{"compound": "monoclinic Pb4ZnCuO6", "space_group": "C2/m", "method": "GGA-PBEsol", "density of electronic states g(E) within roughly 0.4 eV on either side of the Fermi level [states/eV per atom]": 0.147, "spin polarization near the Fermi level [%]": 8.53, "maximum atom-resolved spin moment [Bohr magnetons]": 0.439}
{"compound": "CuAu-ordered CuAlSe2", "space_group": "P-4m2", "system": "+0.8% uniaxial strain along [110]", "method": "r2SCAN+D3(BJ)", "frequency of the lowest Γ-point optical mode (negative values denote imaginary frequencies) [cm-1]": 50.11}
{"compound": "tetragonal CaMg2Au2", "space_group": "I4/mmm", "method": "LDA", "V/N [Å3/atom]": 21.1}
{"compound": "orthorhombic TaNb3Mo4", "space_group": "Pmmm", "method": "PET-OMat-S (machine-learned potential)", "V/N [Å3/atom]": 16.9}